{"formula": "Li₂BeSiSe₄", "sg": "I-4, #82", "case": "(301)-oriented surface", "xc": "r²SCAN", "surface energy [J/m2]": 0.5}
{"formula": "RaCN₂", "sg": "R-3m, #166", "case": "(11-23)-oriented surface", "xc": "r2SCAN+rVV10", "surface energy [J/m2]": 0.5}